First-principles data

With MS-B86bl, we obtain for orthorhombic Al2 Hf1 Pd8(010) surface (Immm, orthorhombic) (10.3 Å film) a density of states within about 0.2 eV of the Fermi level of 0.324 states/eV per atom.
With DFT (r2SCAN), we obtain for trigonal Al2 N1 P1 (P3m1, trigonal) a lattice constant a of 3.487 Å and a lattice constant c of 11.41 Å.
With DFT (r2SCAN), we obtain for orthorhombic Hg1 S3 Zn2(100) surface (Imm2, orthorhombic) (3.9 Å film) a calculated band gap of 2.46 eV.
Calculations on hexagonal Hf6 Ni1 Se2(101̄0) surface (P6̄2m, hexagonal) (6.3 Å film) with DFT (r2SCAN) yield a mean distance to the nearest neighbour of 2.700 Å, a distance between the film's outermost nuclei of 4.745 Å and a shortest distance between two atoms of 2.541 Å.
With DFT (r2SCAN), we obtain for Sn substituting for Ta in TaW2Mo3 (P4/mmm) (1 in 4) a lattice constant a of 3.174 Å, a lattice constant c of 9.618 Å, a mean distance from the doped site to its 8 nearest neighbours of 2.827 Å and a change in volume per atom of 0.602 %.
Calculations on Ni replacing Pd in monoclinic In4 Pd1 Sr1 (P2₁/m, monoclinic) (1 in 4) with optB88-vdW yield a density of states within about 0.4 eV of the Fermi level of 0.414 states/eV per atom.
Calculations on tetragonal Ag5 Ca1 Mg1(100) surface (I4̄m2, tetragonal) (10.6 Å film) with PET-OMat-S (machine-learned potential) yield a surface energy of 0.83 J/m².
Calculations on the (001) surface of SrRhAs (P213) (13.0 Å film) with hybrid DFT (HSE06) yield a density of states within about 0.2 eV of the Fermi level of 0.367 states/eV per atom.
With DFT (r2SCAN), we obtain for monoclinic As1 Bi1 Pd6 (C2/m, monoclinic) a density of states within about 0.4 eV of the Fermi level of 0.578 states/eV per atom.
With HISS, we obtain for rhombohedral ordered AlAs₀.₄Sb₀.₆(112̄0) surface (R3m, rhombohedral) (4.2 Å film) an ionization energy of 6.02 eV.
Calculations on the (001) surface of Mn2CuAs2O8 (P-1) (6.2 Å film) with r2SCAN+rVV10 yield an electron affinity of 5.83 eV.
With DFT (r2SCAN), we obtain for monoclinic S1 Sc1 Se1(110) surface (C2/m, monoclinic) (14.5 Å film) an electron affinity of 3.59 eV.
With DFT (r2SCAN), we obtain for the (101) surface of γ-ZrH (P42/mmc) (10.8 Å film) a work function of 3.91 eV.
Calculations on the (100) surface of In4GaP3As2 (Imm2) (6.2 Å film) with PET-OMAD-S (machine-learned potential) yield a surface energy of 0.66 J/m².
Calculations on cubic Ir1 Ni1 Si1 (F4̄3m, cubic) with r2SCAN+rVV10 yield a formation energy of -0.56 eV per atom.
With optB88-vdW, we obtain for orthorhombic Ge2 Sc7 Te2(010) surface (Imm2, orthorhombic) (13.7 Å film) a calculated band gap of 0.00 eV.
Calculations on Si substituting for C in KC (I41/acd) (1 in 16) with DFT (r2SCAN) yield a substitution energy of 1.68 eV.
With MS0, we obtain for tetragonal As1 Nb1 O5(100) surface (P4/n, tetragonal) (9.9 Å film) (remark: doubtful: it includes the strain energy of another functional's geometry) a surface energy of 1.09 J/m².
Calculations on the (111) surface of La2NiGa6 (Fm-3m) (10.2 Å film) with SOGGA yield a work function of 3.76 eV.
Calculations on tetragonal Hf1 P2 Sc1(110) surface (I4₁/amd, tetragonal) (5.5 Å film) with hybrid DFT (HSE06) yield a density of states within about 0.2 eV of the Fermi level of 0.311 states/eV per atom.
Calculations on the (100) surface of K2LiScCl6 (I4/m) (10.3 Å film) with DFT (PBEsol) yield an ionization energy of 6.93 eV.
Calculations on trigonal Fr2 I6 Th1(101̄0) surface (P3̄m1, trigonal) (21.8 Å film) with hybrid DFT (HSE06) yield a surface energy of 0.05 J/m².
Calculations on Sb replacing Te in tetragonal ordered Mg₀.₅Cd₀.₂₅Hg₀.₂₅Te (I4̄, tetragonal) (1 in 16) with DFT (r2SCAN) (remark: doubtful) yield a net spin moment of the cell of 1 μB and a largest spin moment on one atom of 0.270 μB.
Calculations on As replacing Se (next to 3 Cd and 1 Zn) in trigonal Cd2 Se3 Zn1 (P31m, trigonal) (1 in 18) with r2SCAN+D3(BJ)-ATM yield a net spin moment of the cell of 1 μB and a largest spin moment on one atom of 0.248 μB.
With DFT (PBEsol), we obtain for Se replacing Te (next to 3 Ca and 3 Y) in trigonal Ca1 Te3 Y2 (P3̄m1, trigonal) (1 in 27) a density of states within about 0.4 eV of the Fermi level of 0.401 states/eV per atom.
Calculations on Nb5Pt4Cu (P4/mmm) with DFT (r2SCAN) yield a calculated band gap of 0.00 eV.
With DFT (r2SCAN), we obtain for Sn replacing Sb (site 2 of 7) in monoclinic ordered Ga₀.₇₅Al₀.₂₅As₀.₁₂₅Sb₀.₈₇₅ (Cm, monoclinic) (7.14% Sn) a lattice constant a of 29.34 Å, a lattice constant b of 4.271 Å, a lattice constant c of 7.427 Å, a mean distance from the doped site to its 4 nearest neighbours of 2.620 Å and a change in volume per atom of -0.057 %.
Calculations on orthorhombic ordered Ba₀.₅Sr₁.₅IrO₄ (Amm2, orthorhombic) with DFT (PBEsol) yield a calculated band gap of 0.00 eV.
Calculations on SrSnO3 (Cmcm) with DFT (PBEsol) yield a formation energy of -2.27 eV per atom.
Calculations on anti-ThCr2Si2-type La₂BiO₂ with optB88-vdW yield a density of states within about 0.4 eV of the Fermi level of 0.180 states/eV per atom.
Calculations on PtSiGe (P4/mmm) with DFT (r2SCAN) yield a density of states within about 0.4 eV of the Fermi level of 0.323 states/eV per atom.
With rVV10, we obtain for neutral As on the Bi site (3-fold site) in trigonal As2 Bi4 S3 (P3̄m1, trigonal) (36-atom cell, from the pure elements) a formation energy of 0.71 eV.